A neutral W vacancy (V_{W}) (site 2 of 2) in hexagonal WN (P63/mmc) (32-site supercell, μ_W at the W-rich limit) was studied in r²SCAN, where its defect formation energy equals -1.61 eV.

Within AM05, a neutral W vacancy (V_{W}) in hexagonal WMoN2 (P63/mmc) (biaxial ε_∥ = +0.75%, (0001) plane in the ordered lattice's basis, cell size 32 atoms, μ_i at pure-element values) (remark: doubtful: it includes the strain energy of another functional's geometry) is found to have a defect formation energy of -0.19 eV.

A neutral W vacancy (V_{W}) in trigonal WMoSeTe3 (P3m1) (24-atom host supercell, chemical potentials taken from the elemental phases) was studied in GGA-PBE (remark: doubtful: it includes the strain energy of another functional's geometry), where its defect formation energy equals 2.78 eV.

A neutral Al-on-Ga antisite (site 2 of 2) in Ga2AlBN4 (Pm) (32-atom cell, from the pure elements) was studied in LAK (remark: doubtful: it includes the strain energy of another functional's geometry), where its defect formation energy equals -1.88 eV.

Within MACE-MPA-0+D3(BJ) (machine-learned potential), a neutral Cu interstitial in Lu2TaNbO8 (P2) (24-atom cell, from the pure elements) is found to have a defect formation energy of 3.90 eV.

Within LDA, a neutral Sn vacancy (V_{Sn}) (site 1 of 2) in orthorhombic Sn3GeO8 (Immm) (24-atom host supercell, chemical potentials taken from the elemental phases) (remark: doubtful: it includes the strain energy of another functional's geometry) is found to have a defect formation energy of 12.98 eV.

A neutral Ge antisite on the Co site (Ge_{Co}) in B20 CoGe (P213) (32-site supercell, μ_Co at the Co-rich limit) was studied in LDA (remark: doubtful: it includes the strain energy of another functional's geometry), where its defect formation energy equals 4.17 eV.

A neutral native Si interstitial (Si_{i}) in orthorhombic PtSi (32-site supercell, μ_Si at the Si-rich limit) was studied in PET-OMAD-S (machine-learned potential), where its defect formation energy equals 4.24 eV.

Within PET-OMAD-S (machine-learned potential), a neutral Ag antisite on the Na site (Ag_{Na}) in monoclinic NaLiAg6 (C2/m) (32-atom host supercell, chemical potentials taken from the elemental phases) is found to have a defect formation energy of -0.20 eV.

Within GGA-PBE, a neutral S antisite on the P site (S_{P}) in orthorhombic NbPS (Immm) (30-atom host supercell, chemical potentials taken from the elemental phases) is found to have a defect formation energy of 0.44 eV.

A neutral Pb vacancy (V_{Pb}) (site 2 of 2) in monoclinic Pb4SnSe5 (C2/m) (30-atom host supercell, chemical potentials taken from the elemental phases) was studied in GGA-PBEsol, where its defect formation energy equals 1.89 eV.

A neutral Li interstitial defect (Li_{i}) in cubic SnGe (F-43m) (32-site supercell, μ_Ge at the Ge-rich limit) was studied in PET-OMAD-S (machine-learned potential), where its defect formation energy equals -0.62 eV.